DFT results

Task: estimate the r2SCAN result for a (0001)-oriented hexagonal HfBe₂ surface (#191).
Answer: surface energy σ 2.5 J/m2